DFT results

compound & symmetry & system & theory & result \\
\hline
ordered Si$_{0.5}$Ge$_{0.5}$ & R3m & under biaxial strain of -0.5% in the (0001) plane & r2SCAN & E(ε) − E(0) 0.696 meV per atom; mean in-plane stress (negative in compression) -1.055 GPa \\
Fe$_{2}$Pt & P$\bar{3}$m1 & - & PBEsol & atomic volume 13.0 Å³/atom \\
Zr3S5Se & - & sheet & PBEsol & E$_{vac}$ − E$_{VBM}$ 6.09 eV \\
PbHg$_{3}$SeTe$_{3}$ & P4/mmm & - & PBEsol & formation energy per atom -0.12 eV atom⁻¹ \\